DFT results

BeMg2SeTe2 (space group Imm2) by DFT-PBEsol -> E_f -0.72 eV/atom
LuGaO3 (space group R3m, rhombohedral) by MACE-MPA-0 (machine-learned potential) -> V/N 13.0 A^3/atom